Ru(dmbd) adsorbed on Ru(0001), dmbd: 2,3-dimethylbutadiene by RPBE//rev-vdW-DF2 (remark: the same calculation in rev-vdW-DF2 missed its lab check) -> formation energy, ΔE_form, using solid Ru, CH₄ gas and H₂ gas as references 6.44 eV
Mo(321) slab with adsorbed atomic Si by optB88-vdW//rev-vdW-DF2 (remark: the same calculation in rev-vdW-DF2 missed its lab check) -> formation energy referenced to gas-phase SiH₄ and H₂ -1.64 eV